First-principles data

Q: What does r²SCAN+rVV10 give for Hf₃ZrAu₄In₂ (space group Amm2)?
A: The calculated VBM–CBM gap is 0.00 eV.

Q: What does optB86b-vdW give for the (112̄0) surface of Co₂AgAl₄ (space group R3̄m) (7.0 Å thin film)?
A: The work function is 4.37 eV.